At the GGA-PBEsol level, orthorhombic ordered Al₀.₅Ga₀.₅P (space group Pmm2) shows an energy of formation of -0.49 eV/atom.
At the SevenNet-l3i5 (machine-learned potential) level, rhombohedral PbFe₂HfO₆ (space group R3) (remark: without LO-TO splitting) shows a top optical phonon of 626 cm-1.
According to GGA-PBE, NbWC (space group P3m1) has an energy of formation of -0.34 eV/atom.
At the PBE+D3(BJ) level, tetragonal Sb₂Sr₂CaZn₂O₈ (space group I4/mmm) shows a volume of 14.3 Å³/atom.